First-principles data

Calculations on the (110) surface of Ga2AsSb [Pmn21] (8.1 Å film) with HISS yield an electron affinity of 3.93 eV.
With HSEsol, we obtain for a (001)-oriented surface of orthorhombic SeSr3Te2 [Immm] (13.8 Å thick film) an electron affinity of 2.64 eV.